First-principles data

chalcopyrite ZnGeSb2, (114) face
functional: r2SCAN
E_surf: 0.59 J/m2

Hg3V2O6 (#12), (010) face
functional: r2SCAN
E_surf: 0.18 J/m2

Pb3CdTe4 (#221)
functional: r2SCAN+rVV10
incompressibility: 46 GPa

ZnAuPS4 (#82)
functional: r2SCAN+rVV10
net magnetic moment μ: 0.00 Bohr magnetons per atom

α-RuP4
functional: HSE06
calculated electronic band gap: 1.50 eV
measured: band gap = 0.38 eV (r, CdP4 type, powder, 300 to 500 K, thermal gap, twice the resistivity activation energy, resistivity vs temperature)

ScHfN2 (#194)
functional: r2SCAN
density: 9.11 g/cm³
ΔE vs. competing phases: 24 meV atom⁻¹
atomisation energy per atom: 7.11 eV atom⁻¹
density of states at the Fermi level: 0.17 per eV per atom

Li2MgGa (#166)
functional: r2SCAN
enthalpy of formation: -0.23 eV atom⁻¹

HfZnAl2 (#123)
functional: r2SCAN
density: 7.58 g/cm³
ΔE vs. competing phases: -11 meV atom⁻¹
atomisation energy per atom: 4.20 eV atom⁻¹
density of states at the Fermi level: 0.24 per eV per atom

SnBrF (#33)
functional: r2SCAN
density: 4.67 g/cm³
ΔE vs. competing phases: -2 meV atom⁻¹
atomisation energy per atom: 3.46 eV atom⁻¹

SnWO4 (Pnna), (010) surface
functional: r2SCAN+U
remark: may be polar
E_surf: 1.98 J/m2

MgZnCl4 (#14)
functional: HSE06
calculated electronic band gap: 5.95 eV

B1 AlN
functional: r2SCAN+rVV10
a-axis lattice thermal conductivity at room temperature (r2SCAN, phonon BTE): 79.38 W/m-K
lattice thermal conductivity along the b axis at room temperature (BTE, r2SCAN): 79.38 W/m-K
c-axis lattice thermal conductivity at room temperature from the Boltzmann transport equation with r2SCAN: 79.38 W/m-K
phonon MFP at 50% of cumulative κ_L at room temperature from the Boltzmann transport equation with r2SCAN: 67.9 nm
directionally averaged lattice thermal conductivity κ_l at room temperature for a monoisotopic composition (Peierls–Boltzmann equation, r2SCAN): 79.43 W/m-K
four-phonon scattering fraction for heat-carrying modes at room temperature from the Boltzmann transport equation with r2SCAN: 5.5 %
measured: AlN (P63mc): thermal conductivity = 170 W/(m K) (packaging ceramic), thermal conductivity = 170 W/(m K) (packaging material)

Ni2Rh2Ir (#12), wavelength: 633, thickness: 10
functional: r2SCAN, for the best-conducting or the mean polarisation
E_pl of the lowest plasmon mode (best-conducting or average polarization): 9.01 eV

Sr4La5C18 (#123)
functional: r2SCAN
incompressibility: 76 GPa

MoTc2Si (#123), spin-orbit: if heavy
functional: r2SCAN
logarithmic average phonon frequency ω_log in r2SCAN, including any spin-orbit correction: 18.5 meV
clean-limit London penetration depth (r2SCAN, with any spin-orbit correction): 51 nm
r2SCAN superconducting coherence length in the clean limit, including any spin-orbit correction: 522 nm
spread of the SC gap Δ(k) over the FS (r2SCAN, incl. any SOC correction): 121 %
electron–phonon coupling constant times mean square phonon energy (r2SCAN, including any spin–orbit correction): 219 meV²

Zn2GaAl (#160)
functional: r2SCAN+rVV10
enthalpy of formation: 0.06 eV atom⁻¹